* interstitial H in a-InGaZnO$_4$ cooled at a rate of 270 K ps⁻¹, average over sites: DFT (r2SCAN) (remark: a learned potential made the glass; not checked against measurements; in r2SCAN it would probably ionise first at some sites) lowest E$_m$ for one H jump from metal to metal, charge -1 0.83 eV